Formula & Space group & Case & Method & Remark & Result \\
\hline
O dangling bond (backed by one Ge) near the interface of GeO2 on Ge(001) & - & 5.0 Å into the amorphous GeO2 from interface 2, total charge 0, reaction: O-H → bare O + H on a nearby anion & r2SCAN & one path at one site in one model; only H's modes are counted; not checked against measurements & change in forward barrier height due to zero-point energy, for hydrogen -0.114 eV; ΔE_ZPE‡ (forward, D) -0.081 eV; zero-point energy correction to the reverse barrier for hydrogen -0.129 eV; zero-point vibrational energy correction to the reverse activation barrier, deuterium isotope -0.091 eV; zero-point energy of the products minus that of the reactants, with hydrogen 0.015 eV; difference in zero-point energy between products and reactants, with deuterium 0.011 eV \\
gaseous W(NtBu)(NMe2)2 & - & name: (tert-butylimido)bis(dimethylamido)tungsten & ωB97X-D3(BJ) & - & zero point energy (ZPE) 7.954 eV \\
amorphous InGaZnO4 generated with a cooling rate of 3 K/ps & - & O atom (bonded to 2 In, 1 Ga and 1 Zn; 3.86 Å from the defect) at interstitial H (charge -1; as a hydroxyl; nearest metals Zn at 2.2 Å, In at 2.6 Å, Ga at 2.6 Å, In at 2.7 Å and In at 2.8 Å) & LAK on r²SCAN geometries & such values missed their lab check; a learned potential made the glass; metals trap two of the electrons, and in HSE06 such forms are almost never as stable as charge +1; includes a lasting rearrangement of the glass & ¹⁷O NMR quadrupolar coupling parameter C_Q -2.62 MHz \\
ZrO2 & Pca2_1 & Si_i center & DD-RSH-CAM & this charge state isn't settled & closest silicon–oxygen distance, charge state +4 1.75 Å; closest silicon–oxygen distance, charge state +1 1.66 Å; closest silicon–oxygen distance, charge state 0 1.68 Å; closest silicon–oxygen distance, charge state -2 1.75 Å \\
oxygen vacancy near the a-HfO2/a-InGa3Zn2O8 interface & - & 0.1 Å from interface 2 on the amorphous HfO2 side & HISS & one site in one model; a metastable level in HSE06; the same calculation in HSE06 missed its lab check & Et − Ev (+1/0), a-InGa3Zn2O8 3.24 eV \\
otherwise H-covered 4H-SiC(11-20) & - & reaction H2O(g) → OH* + H* (dissociative adsorption; OH goes to the Si atom and H to the C atom) at two bonded surface atoms (bare Si and bare C), 1.07 nm² cell & RPBE//r²SCAN+rVV10 & not checked against measurements & adsorption energy of the reactant before it reacts (negative values mean binding) -0.38 eV; product energy referenced to the separated reactants -3.21 eV \\
gas-phase reaction MgCp(hmds) → MgCp + hmds & - & hmds: bis(trimethylsilyl)amido & ωB97M-V//PBE0-D3(BJ) & not checked against measurements & bond dissociation energy at 298 K (as an enthalpy) 408.1 kJ mol⁻¹; ΔG_rxn at 298 K and 1 bar 354 kJ mol⁻¹; ΔG_rxn at 500 K and 1 bar 315 kJ mol⁻¹; ΔG_rxn at 700 K and 1 bar 277 kJ mol⁻¹ \\
(11-20)-twin boundary in WC-prototype TaN & - & - & RPBE & not checked against measurements & grain boundary energy 0.740 J/m^2 \\